Calculated properties

crystal & space group & theory & result \\
\hline
BaCaTa2O7 & Immm & r²SCAN & energy above hull 0.0 meV/atom; cohesive energy 6.95 eV/atom; density 7.00 g/cm³; formation energy with spin-orbit coupling -3.322 eV/atom \\
Tl5CrBr8 & Cmmm & HSE06 & calculated band gap 2.1 eV \\
Nb$_3$CrMn$_8$ & Cm & r²SCAN & mean Bader charge (Nb) 0.65 e; mean Bader charge (Cr) 0.40 e; mean Bader charge (Mn) -0.29 e \\
Mg2Hg2OF6 & Fd-3m & r2SCAN shifted to the HSE06 gap & refractive index at long wavelengths 1.73; electronic permittivity 3.00; refractive index at 589 nm 1.77; Abbe number 26; onset of direct absorption at 1 per μm 4.42 eV; calculated onset above band gap 1.55 eV \\
cubic Fr2UBr6 & Fm-3m, No. 225 & r2SCAN+U & energy above hull 0.0 meV/atom; density 5.31 g/cm³ \\
TlLuS2 & R-3m & r2SCAN + SOC & valence spin splitting 0.00 meV; valence spin splitting coefficient α 0.00 eV Å; conduction spin splitting 0.00 meV; conduction spin splitting coefficient α 0.00 eV Å \\
Ni$_3$Sn(PO$_4$)$_4$ & Pm & r2SCAN+U & elastic constant (C46) 2.2 GPa \\
magnesioferrite (MgFe$_2$O$_4$) & - & r2SCAN+U & electrons per atom (filled shells, Fe 3d) 5.6; band centre from the valence band top (filled shells, Fe 3d) -5.83 eV; electrons per atom (filled shells, O 2p) 5.3; band centre from the valence band top (filled shells, O 2p) -2.85 eV \\
C27H34N6RuSi3 & R3 & r2SCAN+rVV10 & shear modulus 3.8 GPa; Young's modulus 9.9 GPa; Poisson ratio 0.32; density 1.45 g/cm³; hydrostatic bulk modulus 9.2 GPa; universal anisotropy index 2.4 \\
AgIrBr4 & C2/m & r2SCAN+rVV10 & mean Bader charge (Ag) 0.50 e; mean Bader charge (Ir) 0.68 e; mean Bader charge (Br) -0.30 e \\
Rh$_2$ZnSn$_2$ & P4/mbm & r²SCAN & states at the Fermi level 0.26 per eV per atom \\
Mg$_4$Rh$_5$Ga & P4/mmm & r²SCAN & calculated band gap 0.0 eV \\